Computed values

PBE+D3(BJ) predicts that a sheet of HfSnS4 (space group C2/m) (2 layers) has a cleavage energy Ecl of 0.4 J/m².
PBEsol gives BaSrHf₂O₆ (space group Cmmm, #65) (remark: doubtful: it includes the strain energy of another functional's geometry) a formation energy from the elements of -3.4 eV/atom.
r2SCAN gives Ta₃WMo₂ (space group Amm2, #38) an average distance between Ta and its 8 nearest neighbours of 2.807 angstrom.
LAK gives neutral interstitial P in InP (space group I4̄m2, #119) (under -1.5% of biaxial strain in the (001) plane, 32-atom cell, P-rich) (remark: doubtful: it includes the strain energy of another functional's geometry) a formation energy of 4.2 eV.
r2SCAN gives the (11-20) surface of RbPb2AsBr2 (space group P-6m2) (4.3 Å film) an E_vac − E_CBM of 2.9 eV.
PBE+D3(BJ) gives a nanosheet of GeP (space group C2/m, #12) (3 layers) an ionization potential of 4.8 eV.
PBE gives Li₂BaSi (100) (space group Pmmn, #59) (9.3 Å film) an E_vac − E_CBM of 2.6 eV.
PET-OMat-S (machine-learned potential) predicts that TiAu₂ (001) (space group I4/mmm, #139) (8.5 Å film) has a specific surface energy of 1.6 J/m².